DFT results

At the r2SCAN+rVV10 level, tricarbonyl(trimethylenemethane)ruthenium adsorbed on a full inhibitor layer of (dimethylamino)trimethylsilane (bound by SiMe3(NMe2) + H* → SiC3H9* + C2H7N; 2.5 per nm²) on amorphous Si2N2O with 1.7 NH2, 3.4 OH and 3.4 NH per nm² (1.18 nm² cell) (remark: not checked against measurements; one patch of a glass that a learned potential made; the slab has a lower form) shows a molecular adsorption energy (negative if bound) of -0.48 eV.

At the rev-vdW-DF2//r2SCAN+rVV10 level, tetrakis(dimethylamido)hafnium adsorbed on a full inhibitor layer of acetic acid (bound by AcOH + OH* → C2H3O2* + H2O; 4.1 per nm²), less one molecule per cell, on Mo native oxide, modeled as a-MoO3 with 4.1 OH/nm² (supercell area of 1.46 nm²) (remark: not checked against measurements; a structure isn't fully relaxed; its electronic state is in doubt; one patch of a glass that a learned potential made; the reference layer relaxed to a lower form) shows a molecular adsorption energy (negative if bound) of -1.33 eV.